Calculated properties

Ru(0001) (clean surface), C atom (in CH3; bonded to 3 H, and to 3 Ru of the surface; one of 2 alike) of reacted InMe3 (split into CH3In (on Ru) and 2 × CH3 (on Ru)), coverage 0.99 per nm²
functional: RPBE ΔSCF on r2SCAN+rVV10 geometries
remark: not checked against measurements; other products may be lower
C 1s core-level shift relative to C bonded to 3 H and In in gas-phase InMe3, with the work function of the adsorbate-free surface added: -0.23 eV

0.5 ML O(3-fold hollow)/Mo(110)-(2×1), C atom (in CH3; bonded to 3 H, and to 3 Mo of the surface) of reacted AlMe3 (split into C2H6Al (on O) and CH3 (on Mo)), coverage 0.89 per nm²
functional: PBEsol ΔSCF on r2SCAN+rVV10 geometries
remark: not checked against measurements; other products may be lower
C 1s XPS chemical shift vs. gas-phase Al(CH3)3 (its C bonded to 3 H and Al), corrected by adding the work function of the surface without the adsorbate: -0.53 eV